Calculated properties

Q: What does r²SCAN give for the (101̄1) facet of hexagonal PtRaP [P6̄m2, no. 187]?
A: The surface energy is 0.55 J/m2.